Calculated properties

Formula & Symmetry & System & Functional & Remark & Result \\
\hline
Ga$_3$YN$_4$ & Cmmm, #65 & keeping the YSc$_3$N$_4$ lattice & DFT (PBE) & doubtful & density of states within about 0.2 eV of the Fermi energy 0.107 states/eV per atom \\
PbFe$_4$Si$_3$ & R3, #146 & - & DFT (PBEsol) & - & density of states within about 0.2 eV of the Fermi energy 0.879 states/eV per atom; spin polarisation near the Fermi level -70.93 %; maximum local spin moment 1.390 μB \\